Simulation summary

According to perturbation theory (r2SCAN), α-lanthanum(III) sulfide has an electronic permittivity, as AMSET was given it of 6.9.

At the perturbation theory (r2SCAN) level, hexagonal BaZn(CO3)F2 (space group P6_3/m, No. 176) shows an electronic permittivity, as AMSET was given it of 2.8.

According to perturbation theory (r2SCAN), tetragonal Cd5OS4 (space group I-4m2, No. 119) has an electronic permittivity, as AMSET was given it of 5.7.

According to perturbation theory (r2SCAN), orthorhombic YWB4 (space group Pbam, No. 55) has an electronic permittivity, as AMSET was given it of 29.1.

According to perturbation theory (r2SCAN), rhombohedral SnGe4Te4Se (space group R3m, No. 160) has an electronic permittivity, as AMSET was given it of 34.2.

According to perturbation theory (r2SCAN), Sr3(BO3)As (space group P63/mmc) (temperature: 900, bands: hse06, carriers: holes, doping: 19) has an electronic permittivity, as AMSET was given it of 4.5.

At the perturbation theory (r2SCAN) level, pyrite-type MgSe2 (temperature: 900, bands: hse06, carriers: holes, doping: 19) shows an electronic permittivity, as AMSET was given it of 6.4.

According to perturbation theory (r2SCAN), hexagonal Lu3CuGeSe7 (space group P6_3, No. 173) has an electronic permittivity, as AMSET was given it of 8.7.

According to perturbation theory (r2SCAN), rhombohedral ordered In1.5Ga0.5O3 (space group R3, No. 146) (temperature: 900, bands: hse06, carriers: electrons, doping: 19) has an electronic permittivity, as AMSET was given it of 4.4.

According to perturbation theory (r2SCAN), monoclinic AgZnGaSe3 (space group Cm, No. 8) has an electronic permittivity, as AMSET was given it of 7.5.

According to perturbation theory (r2SCAN), SnW2O8 (space group P2/c) has an electronic permittivity, as AMSET was given it of 4.3.

According to perturbation theory (r2SCAN), GeSiO4 (space group I-4) has an electronic permittivity, as AMSET was given it of 2.4.

At the perturbation theory (r2SCAN) level, Cu2SiTe3 (space group Cc) shows an electronic permittivity, as AMSET was given it of 14.6.

At the perturbation theory (r2SCAN) level, Hg2Zn2TeS3 (space group C2) shows an electronic permittivity, as AMSET was given it of 8.0.

At the perturbation theory (r2SCAN) level, tetragonal AgHg2AlTe4 (space group I-42m, No. 121) shows an electronic permittivity, as AMSET was given it of 10.5.

According to perturbation theory (r2SCAN), tetragonal MgBeGe2As4 (space group I-4, No. 82) (temperature: 900, bands: hse06, carriers: electrons, doping: 19) has an electronic permittivity, as AMSET was given it of 11.1.